| formula | symmetry | case | functional | remark | result |
|---|---|---|---|---|---|
| Li$_{2}$BaCaBi$_{2}$ | P$\bar{3}$m1 | - | HSE06 | - | theoretical min. direct gap 1.166 eV |
| In2Al4P3Bi3 | P3m1 | - | MACE-MPA-0 (machine-learned potential) | doubtful: it relaxed to a cell whose proportions differ from the given one's by over 8% | V/N 28.0 Å3/atom |
| IrCu$_{2}$Al | I4/mmm | - | HSE06 | - | V/N 13.0 Å3/atom |
| SbSe | P$\bar{3}$m1 | in the SbS lattice | r2SCAN+D3(BJ) | without LO-TO splitting | ω$_{max}$(Γ) 219 cm-1 |
| MgHgCdS$_{3}$ | Imm2 | - | PET-OMAD-S (machine-learned potential) | - | V/N 24.1 Å3/atom |
| SrPbS$_{2}$ | P4/mmm | - | PBEsol on HSE06 bands + SOC | - | μ$_{n}$ (directional avg., T = 300 K) 381.4 cm² V⁻¹ s⁻¹; μ$_{n}$ (⊥ c, T = 300 K) 392.2 cm² V⁻¹ s⁻¹; electron mobility μ$_{e}$ in the c direction at 300 K 359.6 cm² V⁻¹ s⁻¹; μ$_{p}$ at 300 K (isotropic average) 384.5 cm² V⁻¹ s⁻¹; hole mobility within the (001) plane at 300 K 388.0 cm² V⁻¹ s⁻¹; hole mobility parallel to c at T = 300 K 377.4 cm² V⁻¹ s⁻¹ |
| Zr2TaIn | P4/mmm | - | MS-PBEl | - | density of electronic states g(E) within roughly 0.2 eV on either side of the Fermi level 0.965 states/eV per atom; mean magnitude of the group velocity on the Fermi surface 3.503 10⁵ m/s |
| Ag$_{3}$AuCu$_{2}$Sn$_{2}$ | Amm2 | - | r2SCAN | - | V/N 17.4 Å3/atom |